Computed values

We ran vdW-DF-cx on Ta2V2Cr3W5Mo4 (I-42m) (remark: doubtful: it includes the strain energy of another functional's geometry) and found that its formation energy is -0.01 eV per atom.
We ran DFT (PBEsol) on Mn3CuO4 (Fmmm) and found that its magnetic moment is 1.26 μB per atom.